Calculated properties

[DFT (r2SCAN)] rhombohedral VFeO3 (R3c): mean atomic volume = 10.0 Å^3/atom
[PW91] Al3Y2As2, (001)-oriented film, thickness ≈ 14 Å, indices referred to the ordered cell: electronic DOS in a window of about ±0.2 eV centered on the Fermi energy = 0.337 states/eV per atom
[HSE06@PBE] trigonal Ga3P2As (P3m1): calculated Eg^dir = 2.082 eV
[DFT (LDA)] HfPtSi2 (Pmc21), under -1.2% of biaxial strain in the (010) plane (on the ordered crystal's own axes) (remark: doubtful: the average over energy may be far from the value at the Fermi level itself, and can even change the other way): electronic DOS in a window of about ±0.4 eV centered on the Fermi energy = 0.463 states/eV per atom
[DFT-PBE] alpha-AlTi3C2, boron atom occupying a carbon lattice site (B(C)), dopant: B, 25%: electronic DOS in a window of about ±0.4 eV centered on the Fermi energy = 0.459 states/eV per atom
[SevenNet-0 (machine-learned potential)] orthorhombic Li2NaRbO2 (Pmn2_1): ΔEf = -1.40 eV per atom
[MACE-MPA-0 (machine-learned potential)] HfTaC2 (P4/mmm): ΔEf = -0.87 eV per atom
[DFT-PBEsol] orthorhombic Ni3FeB2 (110) (Fmm2), 5.4 Å thick (remark: not the ground state): magnetic moment per atom = 0.46 μ_B/atom
[DFT-PBEsol] orthorhombic Cs2O (001) (Pnnm), 4.2 Å thick: electron affinity (EA) = 1.25 eV; vs measured: Cs2O (phase not stated): electron affinity 0.6 eV (layer in Ag-O-Cs photocathode)
[DFT (LDA)] Ti4Nb3Al9 (P4/mmm), neutral Nb vacancy (site 1 of 2), 32-atom cell (remark: doubtful: the average over energy may be far from the value at the Fermi level itself, and can even change the other way): electronic DOS in a window of about ±0.4 eV centered on the Fermi energy = 0.666 states/eV per atom
[DFT (LDA)] tetragonal SnCuP2 (110) (I-42d), 5.9 Å thick: electronic DOS in a window of about ±0.2 eV centered on the Fermi energy = 0.472 states/eV per atom
[HSEsol] rhombohedral Fe2LaSrO6 (R32): largest atomic spin magnetic moment = 3.701 μ_B
[DFT-PBEsol] rhombohedral Ge5Si3 (R3m), aluminum atom occupying a silicon lattice site (Al(Si)) (site 1 of 3), 1-in-12 replacement: calculated largest energy gap near the Fermi level = 0.300 eV, calculated E_LUMO − E_HOMO = 0.000 eV
[DFT-PBE] WC-type NbN (P-6m2), (11-20) surface, 8.9 Å film: average distance from each atom to its closest neighbor = 2.155 Å, geometric slab thickness excluding atomic radii = 7.202 Å, min. internuclear distance = 2.055 Å
[DFT-PBE] Zr3WRu2Si3 (Amm2), (010) surface, 17.8 Å film: work function φ = 3.92 eV
[PET-OMAD-S+D3(BJ) (machine-learned potential)] In2GaAl2As5 (R3m), (11-20) surface, 4.1 Å film: E_surf = 0.77 J m⁻²